First-principles data

ordered Hf0.25Zr0.5Ti0.25Se2 in Pmm2 | MACE-MPA-0 (machine-learned potential) | ΔE_f -0.95 eV atom⁻¹
ZrSi4C5 in P3m1 | DFT-PBE (remark: doubtful: it includes the strain energy of another functional's geometry) | ΔE_f -0.13 eV atom⁻¹
Al2Mo in I4/mmm | PET-MAD-S 1.6 (machine-learned potential) | ΔE_f -0.17 eV atom⁻¹
SnIn3Cu2Ag2 in Pmm2 | DFT-PBEsol (remark: doubtful: it includes the strain energy of another functional's geometry) | ΔE_f 0.01 eV atom⁻¹